| Crystal | Symmetry | System | Theory | Remark | Surface energy γ [J/m²] |
|---|---|---|---|---|---|
| (10$\bar{1}$0) anti-CdI2-type OTi$_{2}$ surface | - | 12.9 Å slab | DFT-LDA | doubtful: it includes the strain energy of another functional's geometry | 3.01 |
| (110) orthorhombic AlCo$_{2}$Cu$_{2}$ surface | Imm2, No. 44 | 4.1 Å slab | PET-OMat-S (machine-learned potential) | - | 1.53 |